DFT results

## ZrC [Fm-3m], dissolved Ag, rich limits set by the pure elements or spontaneous vacancies, ignoring other compounds
DFT-r2SCAN results
remark: this method missed its lab check
equilibrium activation energy of diffusion by C vacancies, from its most stable site (Zr-rich): 3.29 eV
equilibrium activation energy of diffusion by C vacancies, from its most stable site (C-rich): 4.43 eV